DD-PBE0 on HSE06 geometries run on zinc-blende InP, complex of hydrogen at an interstitial site and a boron-on-indium substitution, charge 0, spin 1/2, about C3v symmetry, nucleus: In with 4 P at 2.56 to 2.57 Å, 10.76 Å from the atom with the most spin, mean of 3 alike (remark: this charge is never the stable one; the isotropic part lacks core polarization) finished: isotropic ¹¹⁵In hyperfine coupling a = 8.34 MHz, axial ¹¹⁵In hyperfine coupling b (A∥ = a + 2b) = 0.35 MHz
RPBE//rev-vdW-DF2 run on SiH₃N(CH₃)₂ adsorbate on the silicon-terminated (110) face of Mo₃Si already covered by 8.9 additional silicon atoms per square nanometer, simulation cell of 1.35 nm² in the surface plane (remark: the same calculation in rev-vdW-DF2 missed its lab check on clean surfaces; it binds differently on the clean surface) finished: change in adsorption energy from the clean surface (positive if weaker) = 1.33 eV
LC-ωPBE-D3(BJ)/SMD//B3LYP-D4 run on Si-Si bond breaking in Si(OH)F-Si by F⁻/NH₄⁺ in water, edge site, ten-atom Si cage with H termination, (100)-face cluster model, reactants plus 3 explicit H2O, preformed etchant complex conc. 1 M, associative mechanism (remark: this method missed its lab check; in ωB97M-V/SMD it lies below a neighboring minimum, so is no barrier from that side) finished: Gibbs energy of the first transition state relative to the separated reactants (Si-F forms, 25 °C) = 18.9 kJ/mol
r2SCAN+rVV10 run on CO2 adsorbed on fluorinated bixbyite Y2O3(111), with 3.1 bridging F per nm², coverage 0.52 per nm², intact finished: deformation energy of the surface = 0.78 eV, deformation energy of the adsorbate = 2.30 eV, interaction energy of the deformed adsorbate and surface = -4.43 eV, nonlocal dispersion term of the adsorption energy = -0.21 eV, zero-point energy change on adsorption = 0.06 eV, highest harmonic wavenumber of the adsorbate = 1681 cm-1
G0W0@ωB97X-D3(BJ)//ωB97X-D3(BJ) run on gaseous HOBr, name: hypobromous acid finished: binding energy of occupied level 1 (counted from the highest, with levels of like energy grouped) = 10.6 eV, binding energy of occupied level 2 (counted from the highest, with levels of like energy grouped) = 11.3 eV, binding energy of occupied level 3 (counted from the highest, with levels of like energy grouped) = 14.1 eV, binding energy of occupied level 4 (counted from the highest, with levels of like energy grouped) = 14.8 eV, binding energy of occupied level 5 (counted from the highest, with levels of like energy grouped) = 17.7 eV
HSE06 on r2SCAN+rVV10 geometries run on zinc blende AlN with Sb on 8.33% of the cation sites, stress-free, one quasi-random Al44Sb4N48 cell (remark: not checked against measurements) finished: energy relative to the wurtzite phase = 39.1 meV per formula unit
rev-vdW-DF2 run on carbon atom adsorbed on Al/Co-terminated CoAl (110) at an Al(CH₃) precoverage of 6.6 per nm², simulation cell of 0.91 nm² in the surface plane finished: net Bader charge on the adsorbate = -1.55 e, work function change on adsorption = -0.13 eV, highest harmonic wavenumber of the adsorbate = 873 cm-1
ωB97M-V/SMD//B3LYP-D4 with no outer waters run on aqueous conversion of [In(C3H7NO2)(OH)(H2O)4]²⁺ (octahedral, singlet, ligand bound by 1 carboxyl O, protonated at amine N) to [In(C3H6NO2)(H2O)4]²⁺ (octahedral, singlet, ligand bound by 1 amine N and 1 carboxyl O), balanced by liquid water; ligand, in any protonation state: L-alaninate (remark: not checked against measurements) finished: standard Gibbs energy change at 25 °C = -4.9 kJ/mol